Computed values

| compound | symmetry | theory | result |
|---|---|---|---|
| Na2CuAs | Cmcm | LDA | calculated band gap 0.56 eV |
| V5Si | Cmmm | r²SCAN | density of states within about 0.2 eV of the Fermi level 0.841 states/eV per atom |